First-principles data

r2SCAN+rVV10 predicts that Sc2TeSe2 (Immm) (at 300 K) has a median free path (heat carriers) of 30 nm, a median speed (heat carriers) of 2.3 km/s and a median lifetime (heat carriers) of 14 ps.

r2SCAN gives CaAl2O4 (P21/m) (at 300 K) a median free path (heat carriers) of 41 nm, a median speed (heat carriers) of 4.9 km/s and a median lifetime (heat carriers) of 7.7 ps.

r2SCAN gives protoenstatite (MgSiO3) (at 600 K) a median free path (heat carriers) of 3.6 nm, a median speed (heat carriers) of 3.8 km/s and a median lifetime (heat carriers) of 0.98 ps.

r2SCAN predicts that SbOF3 (P212121) (at 300 K) has a median free path (heat carriers) of 14 nm, a median speed (heat carriers) of 2.1 km/s and a median lifetime (heat carriers) of 6.7 ps.

r2SCAN predicts that ZnS (P63mc) (at 300 K) has a median free path (heat carriers) of 300 nm, a median speed (heat carriers) of 2.5 km/s and a median lifetime (heat carriers) of 92 ps.

r2SCAN gives CoPS (Pbca) (at 300 K) a median free path (heat carriers) of 72 nm, a median speed (heat carriers) of 4.3 km/s and a median lifetime (heat carriers) of 19 ps.

r2SCAN gives Zn4SeS3 (R3m) (at 300 K) a median free path (heat carriers) of 250 nm, a median speed (heat carriers) of 2.6 km/s and a median lifetime (heat carriers) of 89 ps.

r2SCAN+U predicts that MgFeSiO4 (Pnma) (at 600 K) has a median free path (heat carriers) of 13 nm, a median speed (heat carriers) of 3.8 km/s and a median lifetime (heat carriers) of 3.0 ps.

r2SCAN predicts that MgS (R3m) (at 300 K) has a median free path (heat carriers) of 73 nm, a median speed (heat carriers) of 3.3 km/s and a median lifetime (heat carriers) of 19 ps.

r2SCAN predicts that RbCr3S3 (P63/m) (at 600 K) has a median free path (heat carriers) of 5.5 nm, a median speed (heat carriers) of 2.0 km/s and a median lifetime (heat carriers) of 1.8 ps.

r2SCAN+U gives Mg5VO6 (C2/m) (at 600 K) a median free path (heat carriers) of 24 nm, a median speed (heat carriers) of 5.4 km/s and a median lifetime (heat carriers) of 4.1 ps.

r2SCAN gives MnSc2Se2S2 (Cm) (at 300 K) a median free path (heat carriers) of 20 nm, a median speed (heat carriers) of 2.7 km/s and a median lifetime (heat carriers) of 6.6 ps.

r2SCAN+U gives ZnV2O4 (I41/a) (at 300 K) a median free path (heat carriers) of 160 nm, a median speed (heat carriers) of 3.6 km/s and a median lifetime (heat carriers) of 38 ps.

r2SCAN predicts that InAlMoO6 (P42nm) (at 300 K) has a median free path (heat carriers) of 25 nm, a median speed (heat carriers) of 3.4 km/s and a median lifetime (heat carriers) of 7.0 ps.

r2SCAN predicts that MgPtF6 (R-3) (at 600 K) has a median free path (heat carriers) of 15 nm, a median speed (heat carriers) of 2.8 km/s and a median lifetime (heat carriers) of 5.5 ps.

r2SCAN predicts that MgMnSc4S8 (R3m) (at 300 K) has a median free path (heat carriers) of 69 nm, a median speed (heat carriers) of 3.0 km/s and a median lifetime (heat carriers) of 19 ps.

r2SCAN gives 2H-CuInO2 (P63/mmc) (at 600 K) a median free path (heat carriers) of 71 nm, a median speed (heat carriers) of 2.8 km/s and a median lifetime (heat carriers) of 20 ps.

r2SCAN predicts that AgAuAl2O4 (P-6m2) (at 600 K) has a median free path (heat carriers) of 15 nm, a median speed (heat carriers) of 4.2 km/s and a median lifetime (heat carriers) of 4.3 ps.

r2SCAN gives Ca2RuSbO6 (P21/c) (at 300 K) a median free path (heat carriers) of 34 nm, a median speed (heat carriers) of 3.5 km/s and a median lifetime (heat carriers) of 8.2 ps.

r2SCAN gives MgZnTi2O6 (R3) (at 600 K) a median free path (heat carriers) of 19 nm, a median speed (heat carriers) of 4.1 km/s and a median lifetime (heat carriers) of 3.6 ps.

r2SCAN predicts that AuSiP (R3m) (at 300 K) has a median free path (heat carriers) of 52 nm, a median speed (heat carriers) of 3.4 km/s and a median lifetime (heat carriers) of 18 ps.

r2SCAN predicts that CuTaS3 (Pnma) (at 600 K) has a median free path (heat carriers) of 45 nm, a median speed (heat carriers) of 2.2 km/s and a median lifetime (heat carriers) of 21 ps.

r2SCAN+rVV10 gives GeAsP (P21) (at 300 K) a median free path (heat carriers) of 200 nm, a median speed (heat carriers) of 2.6 km/s and a median lifetime (heat carriers) of 63 ps.

r2SCAN+rVV10 gives Ba3TaAs3O (Pnma) (at 300 K) a median free path (heat carriers) of 23 nm, a median speed (heat carriers) of 1.7 km/s and a median lifetime (heat carriers) of 12 ps.

r2SCAN+U gives FeCrO3 (R-3) (at 600 K) a median free path (heat carriers) of 25 nm, a median speed (heat carriers) of 4.2 km/s and a median lifetime (heat carriers) of 5.1 ps.

r2SCAN+rVV10 gives AgS2 (C2/m) (at 300 K) a median free path (heat carriers) of 21 nm, a median speed (heat carriers) of 1.8 km/s and a median lifetime (heat carriers) of 11 ps.

r2SCAN gives ZnMnInS4 (Imma) (at 300 K) a median free path (heat carriers) of 85 nm, a median speed (heat carriers) of 3.0 km/s and a median lifetime (heat carriers) of 27 ps.

r2SCAN+U predicts that BaMnAsO6 (P312) (at 300 K) has a median free path (heat carriers) of 18 nm, a median speed (heat carriers) of 2.7 km/s and a median lifetime (heat carriers) of 7.7 ps.

r2SCAN predicts that beta-HfB2O5 (at 300 K) has a median free path (heat carriers) of 130 nm, a median speed (heat carriers) of 4.1 km/s and a median lifetime (heat carriers) of 29 ps.

r2SCAN predicts that SnGeO3 (C2/c) (at 300 K) has a median free path (heat carriers) of 15 nm, a median speed (heat carriers) of 2.4 km/s and a median lifetime (heat carriers) of 6.1 ps.

r2SCAN gives Y2(CN2)3 (C2/m) (at 300 K) a median free path (heat carriers) of 38 nm, a median speed (heat carriers) of 3.5 km/s and a median lifetime (heat carriers) of 9.1 ps.

r2SCAN gives SrB2C2 (I4/mcm) (at 600 K) a median free path (heat carriers) of 11 nm, a median speed (heat carriers) of 6.6 km/s and a median lifetime (heat carriers) of 1.5 ps.